Calculated properties

Crystal; Space group; Functional; Formation energy from the elements [eV atom⁻¹]
barium neptunium plutonium oxide Ba3Np2PuO9; C2/m; r2SCAN meta-GGA; -3.37